Within LDA on r2SCAN+rVV10 geometries, N substituting for O at the 180° domain wall on (010) in ferroelectric orthorhombic (Pca2_1) HfO2 (with the tetragonal pattern reversed and the polar layers in register, which is locally Pbca, at +1% biaxial strain across the polar axis, charge -1, defect at (0.25, 0.75, 0.25) of the non-polar parent's cell, 3-fold O site, one defect per 53 Å² of wall, wall moving with oxygen crossing the cation plane) (remark: not checked against measurements) is found to have a domain-wall motion barrier without the defect, for the same wall area of 0.855 eV. Within r2SCAN with HSE06 band edges + a polaron self-interaction correction, Y on Zr's site in HfZrO4 (space group P21) (an ordered alloy) (remark: a charge may not be stable; this method missed its lab check on levels) is found to have an E_ZPL (electron capture, initial charge 0) of 4.94 eV, a Franck-Condon shift dFC for capture of an electron by a center of charge 0 of 1.04 eV, a mean energy of the phonons coupled to electron capture by a center of charge 0 of 51 meV, a Huang–Rhys factor S (lower bound, electron capture, q = 0) of 20.4, a configuration-coordinate crossing-point barrier for electron capture by the 0 charge state of 3.68 eV and a luminescence band width at 300 K for capture of an electron by the defect with charge 0 of 0.62 eV. One NH3 molecule in hydrogenated amorphous silicon-carbon alloy (a-SiC:H) with 42 at.% H (model composition Si40C44H60) (diffusion bottleneck in a single cell, its center 1.47 Å from the closest atom of the guest-free glass, closest contact d(H···H) = 1.58 Å) was studied in transition-state theory on r2SCAN+rVV10 (remark: not checked against measurements; the glass is a bond-switching model; a lower path may be missing; uncertain by an order of magnitude or more; a real film may be far more permeable), where its decadic logarithm of the gas permeability coefficient in mol·m⁻¹·s⁻¹·Pa⁻¹ for that cell at infinite dilution and 25 °C equals -48.0, its decadic logarithm of the gas permeability coefficient in mol·m⁻¹·s⁻¹·Pa⁻¹ for that cell at infinite dilution and 200 °C equals -36.0 and its decadic logarithm of the gas permeability coefficient in mol·m⁻¹·s⁻¹·Pa⁻¹ for that cell at infinite dilution and 400 °C equals -30.0. rutile TiO2 with 1 Ca for Ti and 1 O vacancy in 12 formula units (lowest arrangement found, stress-free, space group P1, the ideal rutile cell's axes a ≤ b) was studied in DFT-PBEsol (remark: the same calculation in r2SCAN+rVV10 missed its lab check; the rutile cell is partly reconstructed; the rutile cell can't hold a distortion that may lower it; functionals disagree on whether it's polar; the cell is polar, so this may be a frozen ferroelectric's response; undoped rutile TiO2 comes out much too soft), where its ω_soft (E ∥ a) equals 46 cm-1, its soft-mode wavenumber along b equals 39 cm-1, its c-axis soft-mode frequency equals 39 cm-1, its soft-mode fraction of the ionic dielectric constant along a equals 0.14, its relative weight of the soft mode in the phonon part of the permittivity (E ∥ b) equals 0.19 and its fractional soft-mode contribution to ε_ion along c equals 0.45. Within DFT (LDA), polar o-Hf0.5Zr0.5O2 with 6.25% of the cations replaced by Ga and 1.56% of the O sites left vacant as compensation ((111) film, +1% biaxial strain, Hf15Zr15Ga2O63 SQS cell, homogeneous polarization switching via the tetragonal phase) (remark: not checked against measurements; the tetragonal structure is distorted) is found to have a barrier height for polarization switching of 43.2 meV per formula unit, an energy of the switched state referenced to the as-built state, dopants staying on the same sites of 36.5 meV per formula unit and a Ps along c (ΔP/2) of 46.3 μC cm⁻². Within LC-ωPBE-D3(BJ)/SMD//B3LYP-D4, the aqueous cleavage of the Si-Si bond of SiH2(OH)-Si(OH)3 (a cluster model of silicon) by water (3 further explicit waters, in pure water, associative path) (remark: this method missed its lab check) is found to have a G_rel of the reactant complex (RC) at 25 °C, with the infinitely separated reactants set to zero of 5.8 kJ mol⁻¹, a ΔG_TS1 referenced to the separate reactants (Si–O bond making and H transfer, T = 25 °C) of 94.4 kJ mol⁻¹, a relative Gibbs energy of intermediate 1 (adduct, 25 °C, separated reactants = 0) of 92.6 kJ mol⁻¹, a Gibbs free energy ΔG at 25 °C of the second transition state, in which the Si–Si bond breaks, referenced to infinitely separated reactants of 126.4 kJ mol⁻¹, a relative Gibbs energy ΔG of INT2 (bond cleaved, incoming group bound to the central atom, 25 °C, separated reactants as zero) of 100.0 kJ mol⁻¹ and a free energy at 25 °C of the third activated complex (3 hydrogen transfers) with the separated reactants taken as zero of 98.8 kJ mol⁻¹. substitutional Co (Ni site) at the (110) twin boundary of NiSi in the MnP structure (number of solute atoms per unit GB area = 1.47 nm⁻²) was studied in DFT (r2SCAN) (remark: the solute's site lies off the boundary plane), where its nearest-neighbor Co-Si distance (shortest) equals 2.25 Å, its nearest-neighbor Co-Ni distance (shortest) equals 2.62 Å, its net atomic charge of the Co solute from Bader analysis equals -0.67 e and its solute-induced expansion normal to the boundary (relative to the clean boundary) equals -0.02 Å. Within HSE06-D3(BJ)//r2SCAN+rVV10, H2O adsorbed on a full inhibitor layer of aniline (bound by aniline + OH* → C6H6N* + H2O; 4.5 per nm²) on amorphous Al2O3 surface bearing 7.2 OH groups per nm² (1.11 nm² supercell) (remark: r2SCAN+rVV10 missed its lab check on layers' densities and losses; one patch of a glass that a learned potential made; the slab has a lower form) is found to have an energy of molecular adsorption, with negative values meaning bound of -0.86 eV.